DFT results

formula, symmetry, functional, a-axis lattice constant [angstrom], c [angstrom], crystallographic density Dx [g/cm³], mean NN distance [angstrom], shortest interatomic distance involving Ti [angstrom]
YTiO3, R-3c, DFT (PBE), 5.586, 13.05, 5.220, 2.066, 2.029